First-principles data

Task: estimate the r2SCAN+rVV10 result for ordered ZrSe2.25S0.75 in Pm.
Answer: formation energy -1.30 eV per atom

Task: estimate the DFT-PBE result for vacancy-ordered double perovskite Cs2TeI6.
Answer: formation energy -0.83 eV per atom

Measurements on K2UO4 (I4/mmm) find a formation enthalpy of -1921.3 kJ/mol (298 K).
Q: What does DFT-r2SCAN give for K2UO4 in I4/mmm?
A: The formation energy is -2.85 eV per atom.

Q: What does r2SCAN+rVV10 give for Li2AgSb in F-43m?
A: The formation energy is -0.49 eV per atom.

Q: What does DFT-r2SCAN give for SrGaRuO5 in C2/c?
A: The formation energy is -2.00 eV per atom.

Task: estimate the DFT-r2SCAN result for Ac3Pt4Si in P-6.
Answer: formation energy -1.11 eV per atom

Q: What does DFT-PBE give for V3GaB5 in P-6m2?
A: The formation energy is -0.68 eV per atom.

Q: What does DFT-PBE give for Nb2Mo2Fe3 in P6/mmm?
A: The formation energy is -0.10 eV per atom.

Q: What does DFT-r2SCAN give for Mn2NiCu in Fm-3m?
A: The formation energy is -0.13 eV per atom.

Task: estimate the DFT-r2SCAN result for LiGd2N2 in P4/nmm.
Answer: formation energy -1.40 eV per atom

Task: estimate the DFT-PBE result for perovskite RbVF3.
Answer: formation energy -2.62 eV per atom

Q: What does DFT-PBE give for CaCdSn in Pnma?
A: The formation energy is -0.50 eV per atom.